First-principles data

## ordered Cd<sub>0.25</sub>Zn<sub>0.75</sub>O (space group P-4m2, no. 115), under biaxial strain of -1.5% in the (001) plane
HSE06 results
relative change in the (001) interplanar spacing: 2.213 %